First-principles data

According to DFT-r2SCAN, the Zn–Li complex (Zn$_\text{Ga}$–Li$_\text{i}$) in gallium nitride (GaN) (charge 0, atom: N with 1 Li at 1.93 Å, 3 Ga at 1.93 to 1.95 Å and 1 Zn at 2.11 Å, 1.9 Å from the defect) has a ground-state Bader charge of N of -1.65 e and a shift in the QTAIM atomic charge of N from its value in the defect-free crystal of -0.04 e.
According to r2SCAN on r2SCAN+rVV10 geometries, an N atom (bonded to N and 3 Ti of the surface) of adsorbed atomic N on TiN(111), with a full layer of NH in the places of the next N (coverage 1.08 per nm²) (remark: an idealized termination; a bond of the surface opens) has a ground-state Bader charge of N of -0.97 e, a final-state Bader charge of N, including the core-hole charge of -0.98 e and a Bader electrons gained by the adsorbate upon core-hole creation (overestimates the charge transfer) of 1.01.
According to r2SCAN on r2SCAN+rVV10 geometries, an N atom (in C3H10NSi; bonded to H and Si, and to 2 Hf of the surface) of reacted SiMe3(NHSiMe3) (split into C3H10NSi (on Hf) and C3H9Si (on O)) on clean m-HfO$_2$(001) (0.95 nm⁻² coverage) (remark: the surface is metastable, as it has a lower form; other products may be lower) has a ground-state Bader charge of N of -1.79 e, a final-state Bader charge of N, including the core-hole charge of -1.46 e and a Bader electrons gained by the adsorbate upon core-hole creation (overestimates the charge transfer) of 0.27.
According to r2SCAN on r2SCAN+rVV10 geometries, a surface N atom (bonded to H and Si, and to O of the adsorbate; donating an H bond to O; 1.3 Å below the adsorbate-free surface's top heavy atom) beside adsorbed atomic O on (0001) surface of β-Si$_3$N$_4$ with OH and NH coverages of 6.0 and 6.0 nm⁻² (0.67 nm⁻² coverage) (remark: the surface is metastable, as it has a lower form; a bond of the surface opens) has a ground-state Bader charge of N of -1.09 e and a final-state Bader charge of N, including the core-hole charge of -0.95 e.
At the DFT-r2SCAN level, the Hf–N complex (Hf$_\text{Al}$–N$_\text{i}$) in aluminum nitride (AlN) (charge state 0) shows a Bader charge on a single N atom at 1.0 Å from the defect centre of -1.44 e, a Bader charge on a single N atom at 1.5 Å from the defect centre of -1.44 e, a Bader charge on a single N atom at 2.3 Å from the defect centre of -2.23 e, a Bader charge on a single Al atom at 2.4 Å from the defect centre of 2.43 e, a Bader charge on a single N atom at 2.4 Å from the defect centre of -2.19 e and a Bader charge on a single Al atom at 2.5 Å from the defect centre of 2.39 e.
At the r2SCAN on r2SCAN+rVV10 geometries level, an N atom (in a molecule with no bond to the surface; bonded to 2 C and Ta; one of 5 alike) of intact adsorbed Ta(NMe2)5 on α-cristobalite SiO2(101) with 4.9 single silanols per nm² (coverage 0.61 per nm²) (remark: at best metastable, as a reacted form is lower) shows a ground-state Bader charge of N of -1.26 e, a final-state Bader charge of N, including the core-hole charge of -1.19 e, a Bader electrons gained by the adsorbate upon core-hole creation (overestimates the charge transfer) of 0.05 and a range (max − min) of N 1s shifts over like atoms in the initial-state approximation of 0.52 eV.
According to DFT-r2SCAN, C on B's site next to Si on B's site in h-BN (P63/mmc) (at the measured lattice, charge 0) has a Bader charge on a single N atom at 0.8 Å from the defect centre of -1.85 e, a Bader charge on a single N atom at 1.9 Å from the defect centre of -1.82 e, a Bader charge on a single N atom at 2.0 Å from the defect centre of -2.26 e, an average Bader charge of 2 B atoms 2.2 Å from the defect center of 2.22 e, a Bader charge on a single N atom at 2.6 Å from the defect centre of -1.85 e and a Bader charge on a single N atom at 2.7 Å from the defect centre of -2.25 e.
According to r2SCAN on r2SCAN+rVV10 geometries, an N atom (in C6H18N3Zr; bonded to 2 C and Zr, and to Ge of the surface) of the adsorbed product of the step Zr(NMe2)4 → Zr(NMe2)3* + NMe2* on unpassivated germanium (100) in the p(2×2) tilted-dimer structure (0.78 nm⁻² coverage) (remark: the product may have lower forms) has a ground-state Bader charge of N of -1.32 e, a final-state Bader charge of N, including the core-hole charge of -1.24 e and a Bader electrons gained by the adsorbate upon core-hole creation (overestimates the charge transfer) of 0.35.
At the r2SCAN on r2SCAN+rVV10 geometries level, an N atom (in C11H24N3Zr; bonded to H, 2 C and Zr) of reacted ZrCp(NMe2)3 (turned into C11H24N3Zr (with H from the slab, on O)) on hydroxylated anatase TiO$_2$(001) slab with 4.7 terminally bound OH per nm² of surface (0.78 nm⁻² coverage) (remark: the real surface's full reconstruction is left out; other products may be lower) shows a ground-state Bader charge of N of -1.19 e, a final-state Bader charge of N, including the core-hole charge of -1.20 e and a Bader electrons gained by the adsorbate upon core-hole creation (overestimates the charge transfer) of 0.07.
According to r2SCAN on r2SCAN+rVV10 geometries, an N atom (in C6H18N3Zr; bonded to 2 C and Zr) of the adsorbed product of the step Zr(NMe2)4 → Zr(NMe2)3* + NMe2* on bare (10-10) facet of hexagonal wurtzite ZnO (0.75 nm⁻² coverage) (remark: the product may have lower forms) has a ground-state Bader charge of N of -1.30 e, a final-state Bader charge of N, including the core-hole charge of -1.21 e and a Bader electrons gained by the adsorbate upon core-hole creation (overestimates the charge transfer) of 0.26.